DFT results

1. Cu3Co2 (R-3m): DFT (PBEsol) net moment 0.62 μB/atom
2. NbAl3O7 (Pnma): DD-r2SCANH computed smallest direct gap 5.365 eV